Simulation summary

According to r²SCAN, neutral V$_\text{Al}$ in rhombohedral InGa$_{2}$AlO$_{6}$ (R$\bar{3}$, #148) (40-atom cell, from the pure elements) has a defect formation enthalpy ΔH$_{f}$ of 13.4 eV.